We ran MGGAC on the (110) surface of MgPd2Sb in Fm-3m (6.8 Å film) and found that its density of states within about 0.2 eV of the Fermi level is 0.547 states/eV per atom.

We ran PBEsol on monoclinic CoCu7(010) surface in P21/m (3.7 Å thick layer) and found that its mean distance to the nearest neighbour is 2.394 Å, its distance between the film's outermost nuclei is 2.407 Å and its shortest distance between two atoms is 2.117 Å.

When the (11-20) surface of ZnInF6 in R-3 (7.9 Å film) is calculated with r2SCAN, the work function is 10.24 eV.

We ran HSE06 on a neutral O interstitial defect in cubic LiCa2TcH6 in Fm-3m (40-site supercell) and found that its largest shift of a host atom is 2.410 Å.

We ran HSE03 on tetragonal TiAl3N4(100) surface in I4/mmm (6.2 Å thick layer) and found that its density of states within about 0.2 eV of the Fermi level is 0.266 states/eV per atom.

When tetragonal CaIrP(110) surface in I41md (11.7 Å thick layer) is calculated with PBEsol, the surface energy is 1.22 J/m2.

We ran HSE06+D3(BJ) on Sb at the Se position (site 1 of 2) in trigonal Sn3S4Se2 in P3m1 (sublattice concentration 1/14) (remark: doubtful: it includes the strain energy of another functional's geometry) and found that its substitution energy is 2.38 eV.

When triclinic SnPb5O8 in P-1 is calculated with M06-HF, the computed band gap is 9.82 eV.